Compound	Space group	Theory	Formation energy [eV per atom]	observed
CS₂Y₆	No. 12	r2SCAN+rVV10	-1.15	-
LaNi₃Cu₂ intermetallic	No. 191	r2SCAN	-0.22	formation enthalpy = -128.3 kJ/mol (298 K)
NiO₂Se	No. 6	r2SCAN+U	-0.66	-
BrCLiO₂	No. 59	r2SCAN+rVV10	-1.48	-
S₂Se₂VY	No. 2	r2SCAN+rVV10	-1.35	-
FeRh5Pt2	I4/mmm	r2SCAN	-0.08	-
CoPd12Zn3	P4/mmm	r2SCAN	-0.24	-
HISSn	No. 12	r2SCAN+rVV10	-0.37	-
Ni₅Cu intermetallic	No. 38	r2SCAN	0.06	-
AgAs₂O₈Sr₂	No. 12	r2SCAN	-1.94	-
Ba₂Sr₂Pd₃ intermetallic	No. 12	r2SCAN	-0.47	-
BaSe₄SiSn	No. 11	r2SCAN+rVV10	-1.07	-